Simulation summary

## SrMgAg2Ga2 (space group P-3m1), (11-20) surface, 9.0 Å film
DFT-r2SCAN results
surface energy: 0.87 J m-2

## NiPt3 (space group No. 166), (11-20) facet, 8.2 Å film
SevenNet-l3i5 (machine-learned potential) results
surface energy: 1.66 J m-2

## Pt2PdNi3 (space group P3m1), (11-20) surface, 4.0 Å film
WC results
remark: doubtful: it includes the strain energy of another functional's geometry
surface energy: 2.45 J m-2

## RhV7 (space group No. 139), (100) facet, 6.3 Å film
DFT-r2SCAN results
surface energy: 2.89 J m-2

## CuAu4 (space group No. 139), (110) facet, 8.1 Å film
PET-MAD-S 1.6 (machine-learned potential) results
surface energy: 1.16 J m-2
measured: Cu0.2Au0.8 (alloy): mean surface energy 1.14 J/m² (1123 K)

## NbGe (space group No. 198), (001) facet, 7.6 Å film
PET-OMAD-S (machine-learned potential) results
surface energy: 1.92 J m-2

## Cu2Pt (space group No. 164), (11-20) facet, 4.0 Å film
r²SCAN+SOC results
remark: doubtful: it includes the strain energy of another functional's geometry
surface energy: 1.99 J m-2

## BaZnO2 (barium zincate) (space group No. 33), (100) facet, 9.5 Å film
DFT-PBEsol results
surface energy: 0.49 J m-2